DFT results

## gas-phase DEA pathway from RhF(OH) to the fragment anion OH⁻ and its neutral counterpart RhF
CCSD(T)//ωB97X-D3(BJ) results
remark: not checked against measurements
thermochemical threshold energy at 0 K: 1.72 eV

## Ni⁺ + O + 2e⁻ channel of gas-phase NiO electron ionization
PBE0-D3(BJ)//ωB97X-D3(BJ) results
remark: not checked against measurements; the double hybrid and the other functionals disagree
thermochemical threshold energy at 0 K: 11.41 eV

## the gas-phase dissociative electron attachment e⁻ + SiH2(tBu) → SiH2 + tBu⁻
PBE0-D3(BJ)//ωB97X-D3(BJ) results
remark: not checked against measurements
thermochemical threshold energy at 0 K: 2.67 eV

## gas-phase DI channel e⁻ + InF2 → 2e⁻ + InF⁺ + F
ωB97M-V//ωB97X-D3(BJ) results
remark: not checked against measurements
thermochemical threshold energy at 0 K: 12.56 eV

## gas-phase dissociative ionization e⁻ + SeHPh → SeH + Ph⁺ + 2 e⁻
CCSD(T)//ωB97X-D3(BJ) results
remark: not checked against measurements
thermochemical threshold energy at 0 K: 11.41 eV

## gas-phase dissociative electron attachment e⁻ + ZnEt(CF3) → ZnEt + CF3⁻
PBE0-D3(BJ)//ωB97X-D3(BJ) results
remark: not checked against measurements
thermochemical threshold energy at 0 K: 1.47 eV

## Sn⁻ production from gas-phase SnF by electron attachment with F atom loss
PBE0-D3(BJ)//ωB97X-D3(BJ) results
remark: not checked against measurements
thermochemical threshold energy at 0 K: 3.57 eV

## electron-impact polar dissociation of BeBr gas to Br⁻ + Be⁺
r2SCAN-D4//ωB97X-D3(BJ) results
remark: not checked against measurements
thermochemical threshold energy at 0 K: 9.08 eV

## gas-phase negative ion formation via e⁻ + ZrHCl3 → ZrHCl2⁻ + Cl
PBE0-D3(BJ)//ωB97X-D3(BJ) results
remark: not checked against measurements; a ground state's spin is unsure
thermochemical threshold energy at 0 K: 3.73 eV

## gas-phase dissociative ionization e⁻ + BH2(iPr) → BH2⁺ + iPr + 2 e⁻
CCSD(T)//ωB97X-D3(BJ) results
remark: not checked against measurements
thermochemical threshold energy at 0 K: 12.39 eV

## the gas-phase dissociative ionization e⁻ + RuOBr2 → RuOBr⁺ + Br + 2 e⁻
r2SCAN-D4//ωB97X-D3(BJ) results
remark: not checked against measurements; a ground state's spin is unsure
thermochemical threshold energy at 0 K: 12.37 eV

## gas-phase ion-pair formation e⁻ + GaMe3(NH3) → GaMe2(NH3)⁺ + CH3⁻ + e⁻
r2SCAN-D4//ωB97X-D3(BJ) results
remark: not checked against measurements
thermochemical threshold energy at 0 K: 8.19 eV